First-principles data

Formula	Space group	Case	Theory	Remark	Result
amorphous SiO₂ with a surface OH density of 4.1 nm⁻²	-	band of the N-C stretch of CH2 bonded to C and N (mixed with the N-C stretch of CH3 bonded to N; one mode per cell) at the reacting site after the step (O)2Hf(NEtMe)2* + H2O → (O)2Hf(NEtMe)(OH)* + HNEtMe (earlier: Hf(NEtMe)4 binds at O-H and loses NEtMe as HNEtMe, then the grafted group loses NEtMe as HNEtMe to another O-H), 1.5 nm² cell	r²SCAN+rVV10	one small patch, and a learned potential made the glass; the product may have lower forms	mean length of the bonds involved in the stretch 1.464 Å; interatomic force constant along the bond axis, from the Cartesian Hessian 17.8 eV/Å²; contribution of the assigned motion to the band 33 %
the transition state of the gas-phase protolysis Sn(CH3)3(NH2) + NH3 → Sn(CH3)2(NH2)2 + CH4	-	singlet path	ωB97X-D3(BJ)	-	magnitude of ν_imag 1222 cm^-1; Hirshfeld group charge Q of the atoms originating from the first reactant -0.09 e
InP	F-43m	ordered alloy with Si on 1 of 8 In sites, neutral In7SiP8 cell of symmetry F-43m, in tension along [111], other stresses relaxed	PBEsol	not checked against measurements; earlier instabilities weren't tested	ideal tensile strength (first maximum of the true stress) 11.4 GPa; engineering tensile strain at peak stress 16.2 %; solute-induced relative change in the host's ideal strength in tension -9.2 %
zincblende SiGe	-	C(Si)-Hᵢ, an ordered alloy, net spin 0 μB at charge +1 and 1 μB at charge 0	DD-r²SCAN + one-dimensional multiphonon theory with HSE06 coupling	the same atoms are lower as another defect; such values missed their lab check badly, and real capture can be far faster	hole trapping cross-section at 300 K, direct multiphonon mechanism, trap charge 0 before capture 3.1e-15 cm²
a-In–Ga–Zn–O with cation ratio In:Ga:Zn = 5:1:6	-	O atom (bonded to 2 In and 1 Zn; 2.94 Å from the defect) at an O vacancy (charge 0; the missing O was bonded to 2 In and 1 Ga; nearest metals In at 1.6 Å, Ga at 1.7 Å, In at 2.4 Å, Zn at 3.3 Å and In at 3.6 Å)	r2SCAN	not checked against measurements; a learned potential made the glass; it may ionize in a larger cell; with the core hole its sign may differ	initial-state O 1s binding energy relative to the average for oxygen in the defect-free film 0.03 eV; initial-state O 1s core-level binding energy shift relative to the same atom in the defect-free structure 0.25 eV
Si3N4	-	recoiling Si atom, β-Si3N4 structure, bonded to 4 N, 182-atom cell at 0 K, kicked about 3° off [0001], 31° from pointing at a bonded neighbour, on a line that passes 0.1 Å from the Si atom 2.9 Å ahead	r²SCAN molecular dynamics	not checked against measurements	stored energy E_stored of the relaxed displacement damage from a primary knock-on atom of 106 eV 19.10 eV
substitutional Au on the Ti site in amorphous Ti₄₂C₁₇N₄₁	-	mean over sites	r2SCAN	not checked against measurements; a learned potential made the glass; some hops differ from the host atom's; some hops don't start from their lowest state; only 2 sites gave a value; sites were chosen for an easy hop of the host's atom	binding energy of the solute–V_Ti pair at neighbouring sites (positive = bound) 0.04 eV
amorphous porous organosilicate (SiCOH) with a 2:3 molar ratio of methyl groups to silicon (Si₂₇C₁₈O₄₅H₅₄ structural model)	-	reaction Si-CH3 + H2S → Si-SH + CH4 of one molecule with one Si-CH3 bond, at one 1.84 Å bond picked as typical, with the attacked Si bonded to O at 1.62, O at 1.62, O at 1.64 and C at 1.84 Å, and the leaving C to H at 1.09, H at 1.09, H at 1.09 and Si at 1.84 Å at angles of 111°, 111° and 111° to the bond	PBE0-D3(BJ) on r²SCAN+rVV10 geometries	barely checked against measurements; the glass is a bond-switching model; probably about 0.2 eV too low, to judge by coupled cluster on molecules	reaction barrier measured from the free molecule and the empty glass 2.29 eV; E_act with respect to the molecule's most favorable state next to the bond 2.65 eV
a-HfO₂ with 6.7 OH/nm²	-	reaction O-H* + TaCl5 → O-TaCl4* + HCl (first ligand exchange), 1.19 nm² cell	rev-vdW-DF2//r²SCAN+rVV10	not checked against measurements; one patch of a glass that a learned potential made; other bonds change too	adsorption energy of the reactant before it reacts (negative values mean binding) -1.97 eV
a-In–Ga–Zn–O with cation ratio In:Ga:Zn = 4:1:1	-	H atom (neighbours In at 1.78 Å (which has 5 O); nearest O at 2.56 and 2.62 Å; H at 1.62 Å) at two interstitial H from a split H2 (charge 0; as one H on metal and a hydroxyl; the metals nearest to either H are In at 1.8 Å, In at 2.6 Å, In at 2.6 Å, In at 2.6 Å and In at 2.7 Å)	r2SCAN	such values missed their lab check, which had only other elements; a learned potential made the glass	nuclear quadrupole coupling constant C_Q of ²H 0.049 MHz; η (EFG) 0.20
Si–H oxidation in SiH(GeH₃)(OH)–H (SiGe model cluster) by HO₂⁻(aq)	-	3 further explicit waters, etchant at 1 mol/L, multistep oxidation	LC-ωPBE-D3(BJ)/SMD//B3LYP-D4	this method missed its lab check	Gibbs free energy barrier at 25 °C (largest rise from the reactants or any preceding minimum) 87.6 kJ/mol; lg(k/s⁻¹) per bond from Eyring theory at 25 °C and c(etchant) = 1 mol/L -2.5
alpha-Al₂O₃	-	Pd(Al), charge -1, spin 1, about C3 symmetry, nucleus: O with 4 Al at 1.82 to 2.01 Å, 4.22 Å from the atom with the most spin, mean of 3 alike	PBEsol on HSE06 geometries	-	isotropic hyperfine interaction with the oxygen-17 nucleus -2.61 MHz; ¹⁷O dipolar hyperfine coupling T (A∥ = a_iso + 2T) -0.62 MHz; net unpaired spin inside the atomic Voronoi polyhedron 0.007 electrons